According to PBE, a sulfur atom occupying an arsenic lattice site in WZ aluminum arsenide (site fraction 1/18) (remark: doubtful) has a total spin magnetic moment of the cell of 0.282 μ_B and a highest spin moment of any atom of 0.007 μ_B.
According to vdW-DF, Al substituting for Sn in ZnSnO3 (space group P-1) (1 in 6) has a total spin magnetic moment of the cell of 1 μ_B and a highest spin moment of any atom of 0.351 μ_B.
At the PBE level, a neutral cobalt-on-magnesium antisite defect in Mg2CoO4 (space group Fd-3m) (28 atoms per supercell) (remark: doubtful) shows a total spin magnetic moment of the cell of 0.010 μ_B and a highest spin moment of any atom of 2.958 μ_B.
At the PBE level, a neutral nitrogen monovacancy (next to 3 Si) in ordered Ge0.5Si2.5N4 (space group I-4) (28 atoms per supercell) shows a total spin magnetic moment of the cell of 1 μ_B and a highest spin moment of any atom of 0.172 μ_B.